Y-Fe-Ga compound YFe<sub>3</sub>Ga<sub>2</sub> (P6/mmm) by DFT-r2SCAN => average Bader volume of Y 15.3 Å^3, average Bader volume of Fe 15.3 Å^3, average Bader volume of Ga 15.9 Å^3
sodium lithium iron iodide NaLiFeI<sub>5</sub> (C2/c) by r2SCAN+U+rVV10 => Bader partial charge averaged over Na sites 0.89 e, Bader partial charge averaged over Li sites 0.91 e, Bader partial charge averaged over Fe sites 1.13 e, Bader partial charge averaged over I sites -0.59 e
Ca-Pt-Au compound Ca<sub>3</sub>PtAu<sub>2</sub> (Cmmm) by DFT-r2SCAN => real permittivity ε′ at 633 nm -6.2, Im(ε) at 633 nm 15
ruthenium zinc silicide RuZn<sub>2</sub>Si (P6<sub>3</sub>/mmc) by DFT-r2SCAN => mean atomic volume 14.6 Å3/atom
yttrium chromium oxide YCr<sub>2</sub>O<sub>6</sub> (P-31m) by r2SCAN+U => bulk resistivity times mean free path along the axis where the product is largest 66.9 ×10⁻¹⁶ Ω m², degree of transport spin polarisation 100 %
titanium iron arsenide Ti<sub>6</sub>FeAs<sub>2</sub> (P-62m) by DFT-r2SCAN => Bader partial charge averaged over Ti sites 1.03 e, Bader partial charge averaged over Fe sites -2.37 e, Bader partial charge averaged over As sites -1.91 e
Ca-Mg-Sn compound CaMgSn (Pnma) by DFT-r2SCAN => bulk resistivity times mean free path along the axis where the product is largest 904 ×10⁻¹⁶ Ω m²
calcium metagermanate garnet by DFT-r2SCAN => average electron effective mass 0.43 m₀